Simulation summary

tetragonal CoNi₂Al₃ (space group P4/mmm, No. 123) | PBEsol | volume per atom 11.6 A^3/atom
Al₂CTe, (11-20) thin film, around 7 Å in thickness, indices relative to the ordered structure's axes, outermost Te exchanged for S | HSE06 | valence band maximum below the vacuum level 5.60 eV
monoclinic Ti₃Al₂N₅ (space group C2/m, No. 12) | TPSS | DOS within ~0.4 eV of E_F 0.327 states/eV per atom
Bi4Sb2STe8 (space group C2/m) | r²SCAN+rVV10 | average layer spacing d_avg 10.36 angstrom
α-cadmium diphosphide, neutral Pᵢ, cell size N_atoms = 24 | AM05 (remark: doubtful) | M_tot per cell 0.333 μ_B | largest on-site spin moment 0.047 μ_B
orthorhombic AgLiS (space group Cmcm, No. 63), (100) surface, film 4.5 angstroms in thickness | LDA | mean NN distance 2.328 angstrom | vertical distance between the film's topmost and bottommost nuclei 2.746 angstrom | smallest interatomic separation 2.316 angstrom
cubic Ca₃AsBr₃ (space group Pm-3m, No. 221) | r2SCAN | K_0 38 GPa
rhombohedral ordered Cd₀.₅Zn₀.₅S₀.₅Se₀.₅ (space group R3m, No. 160), (11-20) surface, film 6.0 angstroms in thickness | HSE06@PBE | electron affinity χ 3.64 eV
monoclinic ordered In₀.₅Ga₀.₅S₀.₅Te₀.₅ (space group C2, No. 5) | PET-OMAD-S (machine-learned potential) | heat of formation -0.32 eV atom⁻¹
MoVS2Se2 (space group P-6m2), Cl substituting for S, 12.5% Cl | LDA (remark: doubtful) | DOS within ~0.4 eV of E_F 0.390 states/eV per atom
NaFeAs (space group P4/nmm) | SCAN | DOS within ~0.4 eV of E_F 0.531 states/eV per atom
rhombohedral Al₂CS (space group R3m, No. 160), (11-20) surface, film 5.1 angstroms in thickness | HSEsol (remark: doubtful: the step to a band edge, which was taken from another method's bands, may not hold here) | electron affinity χ 4.17 eV
Heusler Co₂FeSi, (110) surface, film 7.8 angstroms in thickness | WC (remark: doubtful: it includes the strain energy of another functional's geometry) | surface energy σ 2.17 J m-2
CoAg (space group P4/nmm) | PBE (remark: doubtful: it includes the strain energy of another functional's geometry) | heat of formation 0.27 eV atom⁻¹
rhombohedral AlBN₂ (space group R3m, No. 160), (11-20) surface, film 7.2 angstroms in thickness | LDA | valence band maximum below the vacuum level 5.10 eV
monoclinic ordered Hf₀.₅Zr₀.₅S₂ (space group C2/m, No. 12), 2D sheet, N = 2 layers | HSE06@PBE | calculated smallest direct gap 2.155 eV
tetragonal Pt₄CuAl₁₀ (space group I4/mmm, No. 139), neutral Va_{Al} (site 2 of 3), pure-element reservoirs, 30-atom supercell | PET-MAD-S 1.6 (machine-learned potential) | formation energy 2.60 eV
orthorhombic lithium antimonide (space group Immm, No. 71) | PBEsol (remark: doubtful) | ε_s 20.9
NbWS2Te2 (space group P-6m2), neutral Nb vacancy, 24-atom cell, from the pure elements | SevenNet-0 (machine-learned potential) (remark: doubtful: it includes the strain energy of another functional's geometry) | formation energy 1.50 eV
monoclinic Pb₃ZrHfTiO₉ (space group Pm, No. 6) | MACE-MPA-0+D3(BJ) (machine-learned potential) | frequency of the highest optical mode at Γ in the computed cell 793.5 1/cm
ordered W₀.₅Mo₀.₅Se₂, 2D sheet | r2SCAN | electron affinity χ 3.89 eV
BiSb₃O₄Br₄, Pb_{Sb} (site 2 of 2) in a sheet, substitution level 1/6 | r2SCAN (remark: doubtful) | work function Φ 6.82 eV
orthorhombic In₂GaNAs₂ (space group Imm2, No. 44), (100) surface, film 5.9 angstroms in thickness | PBE | mean NN distance 2.215 angstrom | vertical distance between the film's topmost and bottommost nuclei 4.734 angstrom | smallest interatomic separation 1.969 angstrom
monoclinic ordered InTe₀.₂₅Se₀.₅S₀.₂₅ (space group Cm, No. 8) | rVV10 | calculated bandgap 0.33 eV
Sn4SiGeN8 (space group Pm), Al substituting for Sn (site 3 of 4), 25% Al | PBE | a-axis lattice constant 8.318 angstrom | b-axis lattice constant 3.243 angstrom | c-axis length 8.486 angstrom | ⟨d⟩ from the doped site to its 4 NNs 1.903 angstrom | relative change in mean atomic volume -5.111 %
HfN (space group F-43m), C substituting for N, 1 in 16 | PBEsol | substitutional energy 2.11 eV
tetragonal TiSnO₄ (space group I-4m2, No. 119) | AM05 (remark: doubtful: it includes the strain energy of another functional's geometry) | mixing enthalpy with respect to I41/amd SnO₂ and I41/amd TiO₂ 37.14 meV atom⁻¹
monoclinic SnPtS₄ (space group C2/m, No. 12), 2D sheet, N = 3 layers | PBE+D3(BJ) | mean NN distance 2.429 angstrom | geometric thickness (center to center of the outermost atoms) 13.69 angstrom | average layer spacing d_avg 5.432 angstrom
trigonal Hf₂Zr₂CN₃ (space group P-3m1, No. 164) | PBEsol | volume per atom 11.8 A^3/atom
monoclinic hafnium diselenide (space group P2₁/c, No. 14), (001) surface, film 16.2 angstroms in thickness | r2SCAN (remark: doubtful: it includes the strain energy of another functional's geometry) | surface energy σ 0.72 J m-2
R8 germanium (space group R-3, No. 148), (11-20) surface, 17.5 Å slab, dangling bonds saturated with H | PBE | E_surf with the bulk solid and H₂ molecules as reference states 0.481 J m-2
pyrite-type tin dioxide, (001) surface, film 10.2 angstroms in thickness | HSE06@PBE | electron affinity χ 6.58 eV [observed: SnO2 (P42/mnm): electron affinity = 4.8 eV]